low-cristobalite SiO2(101) with 4.9 single silanol groups per square nanometre, reaction O-SiMe3* + H2O2 → O-SiMe2(OMe)* + H2O (oxidant's insertion; following O-H* + SiMe3(NMe2) → O-SiMe3* + HNMe2; the grafted Si is bonded to one O of the surface), surface cell area 1.63 nm²
functional: transition-state theory on rev-vdW-DF2//r²SCAN+rVV10
remark: not checked against measurements
log10 of the reaction rate per free site in s⁻¹ from the gas at 1 Torr and 100 °C: -6.3
log10 of the reaction rate per free site in s⁻¹ from the gas at 1 Torr and 200 °C: -4.9
log10 of the reaction rate per free site in s⁻¹ from the gas at 1 Torr and 300 °C: -4.0
log10 of the reaction rate per free site in s⁻¹ from the gas at 1 Torr and 400 °C: -3.4
log10 of the rate coefficient in s⁻¹ for crossing the barrier out of the adsorbed state at 100 °C: -3.3
log10 of the rate coefficient in s⁻¹ for crossing the barrier out of the adsorbed state at 200 °C: -0.2

Si(100)(2×1) with two Cl atoms per dimer (one on each Si), etch step (*O)(*Si)(*SiCl)SiCl + Cl2(g) → (*O)(*Si)SiCl2 + *SiCl2 (Cl2 breaking the Si-Si dimer bond; O inserted in one of its back bonds), 1.18 nm² supercell
functional: transition-state theory on rev-vdW-DF2//r²SCAN+rVV10
remark: r2SCAN+rVV10 missed its lab check on barriers; a lower path may exist
log10 of the reaction rate per free site in s⁻¹ from the gas phase at 1 Torr and 25 °C: -2.5
log10 of the reaction rate per free site in s⁻¹ from the gas phase at 1 Torr and 250 °C: -0.4
log10 of the reaction rate per free site in s⁻¹ from the gas phase at 1 Torr and 600 °C: 0.9
common logarithm of the rate coefficient in s⁻¹ for crossing the barrier from the adsorbed state at 25 °C: 4.3
common logarithm of the rate coefficient in s⁻¹ for crossing the barrier from the adsorbed state at 250 °C: 7.6

stepped 4H-SiC(000-1) surface with bilayer steps, H-terminated except at the reaction site, reaction SiH3CH3(g) → SiH2CH3* + H* (dissociative adsorption; SiH2CH3 goes to the C atom and H to the Si atom) at an atom of a step's edge and a top atom bonded to it (bare Si and bare C), surface cell area 2.62 nm²
functional: transition-state theory on rev-vdW-DF2//r²SCAN+rVV10
remark: r2SCAN+rVV10 missed its lab check on barriers
log10 of the reaction rate per free site in s⁻¹ from the gas at 1 Torr and 1100 °C: 1.8
log10 of the reaction rate per free site in s⁻¹ from the gas at 1 Torr and 1350 °C: 1.9
log10 of the reaction rate per free site in s⁻¹ from the gas at 1 Torr and 1600 °C: 1.9
log10 of the rate coefficient in s⁻¹ for crossing the barrier out of the adsorbed state at 1100 °C: 10.6

unpassivated, adsorbate-free Ge(001) surface, 2×1, reaction PH3(g) → PH2* + H* (dissociative adsorption; PH2 goes to the Si atom and H to the Ge atom) at the two atoms of one dimer (bare Ge and bare Si), surface cell area 2.56 nm²
functional: transition-state theory on RPBE//r²SCAN+rVV10
remark: r2SCAN+rVV10 missed its lab check on barriers
log10 of the reaction rate per free site in s⁻¹ from the gas at 1 Torr and 300 °C: 0.0
log10 of the reaction rate per free site in s⁻¹ from the gas at 1 Torr and 400 °C: 0.3
log10 of the reaction rate per free site in s⁻¹ from the gas at 1 Torr and 500 °C: 0.6
log10 of the rate coefficient in s⁻¹ for crossing the barrier out of the adsorbed state at 300 °C: 6.2
log10 of the rate coefficient in s⁻¹ for crossing the barrier out of the adsorbed state at 400 °C: 7.1
log10 of the rate coefficient in s⁻¹ for crossing the barrier out of the adsorbed state at 500 °C: 7.8

amorphous Si3N4 substrate covered with NH2 at 4.3 per nm² and NH at 4.3 per nm², etch step (*N)3SiF + H2O(g) → (*N)2SiF(OH) + *NH (H2O breaking the Si-N back bond), 1.16 nm² slab cell, reaction at the Si with starting bonds of 1.61 Å to F and 1.74, 1.74 and 1.75 Å to N, of which the 1.74 Å one is cleaved
functional: transition-state theory on HSE06-D3(BJ)//r²SCAN+rVV10
remark: r2SCAN+rVV10 missed its lab check on barriers; a lower path may exist; its edge-sharing tetrahedra may be unusually reactive; one patch of a glass that a learned potential made; one site of one small amorphous model; the surface is metastable, as it has a lower form
log10 of the reaction rate per free site in s⁻¹ from the gas phase at 1 Torr and 25 °C: -25.8
log10 of the reaction rate per free site in s⁻¹ from the gas phase at 1 Torr and 250 °C: -13.9
log10 of the reaction rate per free site in s⁻¹ from the gas phase at 1 Torr and 600 °C: -7.4
common logarithm of the rate coefficient in s⁻¹ for crossing the barrier from the adsorbed state at 25 °C: -24.9
common logarithm of the rate coefficient in s⁻¹ for crossing the barrier from the adsorbed state at 250 °C: -9.2
common logarithm of the rate coefficient in s⁻¹ for crossing the barrier from the adsorbed state at 600 °C: -0.9

Ge(111), with one H on each top Ge atom, reaction Ge-H* + HfCl4 → Ge-HfCl3* + HCl (ligand exchange on a hydrogen-ended surface), 1.25 nm² cell
functional: transition-state theory on r²SCAN+rVV10
remark: not checked against measurements
log10 of the reaction rate per free site in s⁻¹ from the gas at 1 Torr and 100 °C: -17.1
log10 of the reaction rate per free site in s⁻¹ from the gas at 1 Torr and 200 °C: -13.2
log10 of the reaction rate per free site in s⁻¹ from the gas at 1 Torr and 300 °C: -10.6
log10 of the reaction rate per free site in s⁻¹ from the gas at 1 Torr and 400 °C: -8.8
log10 of the rate coefficient in s⁻¹ for crossing the barrier out of the adsorbed state at 100 °C: -10.5
log10 of the rate coefficient in s⁻¹ for crossing the barrier out of the adsorbed state at 200 °C: -5.6

hydroxylated monoclinic ZrO2(-111), with 4.5 bridging OH per nm², reaction O-H* + InMe3 → O-InMe2* + CH4 (first ligand exchange), 1.33 nm² cell
functional: transition-state theory on r²SCAN+rVV10
remark: this method missed its lab check on barriers
log10 of the reaction rate per free site (s⁻¹) from the gas phase at 1 Torr and 400 °C: 4.5
common logarithm of the rate coefficient in s⁻¹ for reaction from the adsorbed state at T = 100 °C: 3.9
common logarithm of the rate coefficient in s⁻¹ for reaction from the adsorbed state at T = 200 °C: 5.9
common logarithm of the rate coefficient in s⁻¹ for reaction from the adsorbed state at T = 300 °C: 7.2
common logarithm of the rate coefficient in s⁻¹ for reaction from the adsorbed state at T = 400 °C: 8.1

Ge(001) surface with a 2×1 surface unit cell and Cl termination, reaction GeH4(g) + Cl* → H* + GeH3Cl(g) (exchange with a surface group; the two bonds swap partners) at a surface Sn atom next to Ge, surface cell area 2.56 nm²
functional: transition-state theory on r²SCAN+rVV10
remark: not checked against measurements
log10 of the reaction rate per free site in s⁻¹ from the gas at 1 Torr and 300 °C: -7.7
log10 of the reaction rate per free site in s⁻¹ from the gas at 1 Torr and 400 °C: -6.1
log10 of the reaction rate per free site in s⁻¹ from the gas at 1 Torr and 500 °C: -5.0